DFT results

r²SCAN run on scheelite lithium yttrium tetrafluoride (112) finished: surface energy per unit area = 0.6 J/m^2
an optimally tuned hybrid (PBE-based) run on calcium metavanadate (No. 12) finished: calculated difference between the minimum direct gap and the fundamental gap with the optimally tuned hybrid functional = 0.02 eV, tuned short-range Hartree–Fock exchange fraction = 22.3 %, position variance ⟨r²⟩ − ⟨r⟩² of the tuning Wannier function = 1.07 Å²
r²SCAN run on AlZr₂Si (No. 38) finished: Wulff-shape surface energy Σγ_hkl A_hkl/ΣA_hkl = 1.90 J/m^2, relative area of the most exposed facet family in the Wulff construction = 53 %, equilibrium crystal shape (ECS) flatness = 1.1, elongation ratio of the Wulff shape = 1, sphericity of the Wulff shape = 0.93, 5 nm particle formation energy = -0.496 eV/atom
HSE06, as a correction to r2SCAN+rVV10 run on Sr2FeTaO6 (C2/m), (11-1) surface (remark: from the mean of two faces 2.4 eV apart; about 1.3 eV more on a face of like energy) finished: E_vac − E_VBM (HSE06) = 5.80 eV, E_vac − E_C (HSE06) = 2.16 eV
HSE run on Nb₂TaO₆ (No. 136) finished: highest magnetic moment on any atom = 0.19 Bohr magnetons, saturation magnetization = 0.11 T
DFT-LDA run on IrYSi (No. 62) finished: bulk modulus = 164 GPa
r²SCAN run on BiZrMg (No. 129) finished: mass density = 7.50 g/cc, energy relative to competing phases = 230 meV/atom, atomisation energy per atom = 3.43 eV/atom, DOS(E_F) = 0.54 per eV per atom
r²SCAN run on Mg2MnPd6 (P42/mnm) finished: ΔH_f = -0.5 eV/atom
DD-r2SCANH with spin-orbit coupling run on Sr2HgSe3 (Cc) finished: calculated band gap = 2.0 eV
r2SCAN+rVV10 run on Heusler SnFeRu₂ (311) finished: surface energy per unit area = 2.7 J/m^2
the study of adsorption in HSE06+D4 (starting from r2SCAN's structures) run on Mo₄Nd₂O₁₅ (11̄0) (No. 2) finished: ΔE_ads(CO) at the HSE06-D4 level = -0.42 eV
r²SCAN run on Al₂Ti₄CN (No. 164) finished: volume = 13 Å^3/atom
DFT-LDA run on Hf₅ScN₄ (401) (No. 12) finished: workfunction = 3.7 eV
r²SCAN run on Mn₁₂Nd (No. 119) (remark: 4f moments left out; the magnetic order is undecided) finished: highest magnetic moment on any atom = 3.82 Bohr magnetons, saturation magnetization = 0.00 T, Fermi-level spin polarization magnitude = 0.00 %
r²SCAN run on Zn₃Ag₂Ba (No. 191) finished: shear modulus = 21 GPa, Young's modulus of elasticity = 57 GPa
r²SCAN run on Cu2CoO3 (Pmmn) finished: highest magnetic moment on any atom = 2.49 Bohr magnetons, saturation magnetization = 0.00 T, lowest energy among non-FM spin configurations, referenced to FM = -80 meV per magnetic atom
r2SCAN+rVV10 run on Cu2ZnSnTe2Se2 (Fmm2) finished: ΔH_f = -0.3 eV/atom
DFT-LDA run on Sn₂AuNi (112̄0) (No. 164), ISPIN = 1 finished: workfunction = 4.8 eV
r²SCAN run on MgCu2-type erbium dialuminide (211) finished: surface energy per unit area = 1.5 J/m^2
r²SCAN run on HfRh3B (Pm-3m), (310) surface finished: workfunction = 4.5 eV
r²SCAN run on mu-Ni₆Ta₇ finished: bulk modulus = 231 GPa
r²SCAN run on Mo₆YSe₈ (No. 148) finished: total magnetic moment per atom = 0.0 μ_B/atom
r²SCAN run on Ca2PdSi (P21/m), (10-1) surface finished: adsorption energy E_ads of H at the r2SCAN level = -0.48 eV, r2SCAN-calculated adsorption energy E_ads for CO = -1.516 eV, atomic hydrogen adsorption energy minus CO adsorption energy from the r²SCAN meta-GGA = 1.03 eV
r2SCAN+rVV10 run on ordered Mg₀.₂₅Cd₀.₂₅Zn₀.₅Te (105) (No. 82) (remark: may be polar) finished: surface energy per unit area = 0.6 J/m^2
r²SCAN run on Mg3In2Se6 (R3) finished: bulk modulus = 33 GPa
r²SCAN run on kesterite CZGeS (No. 82) finished: total magnetic moment per atom = 0.0 μ_B/atom
r²SCAN run on Ga₉Ni₂Y₃ (No. 71) finished: mass density = 6.91 g/cc, energy relative to competing phases = 30 meV/atom, atomisation energy per atom = 3.99 eV/atom, DOS(E_F) = 0.30 per eV per atom
r2SCAN0 run on Hf₇NiO₁₆ (No. 1), ISPIN = 1 finished: volume = 11 Å^3/atom
r2SCAN+rVV10 run on HgAg₂SiTeSe₃ (111̄) (No. 8) (remark: perhaps lowered by a distortion) finished: surface energy per unit area = 0.4 J/m^2
r²SCAN run on ZrHf₃O (No. 8) finished: ΔH_f = -1.1 eV/atom
r²SCAN run on Pt3Tl2 (P63/mmc), (10-11) surface finished: surface energy per unit area = 0.9 J/m^2
r²SCAN run on AlTiCu₂ (110) (No. 225) finished: workfunction = 4.6 eV